Calculated properties

compound  space group  functional  remark  alloy formation enthalpy from the C2/m parent compounds H4MnO2Cl2 and H4MnS2Cl2 [meV atom⁻¹]
H4MnSOCl2  C2  SCAN  doubtful: it includes the strain energy of another functional's geometry  16.99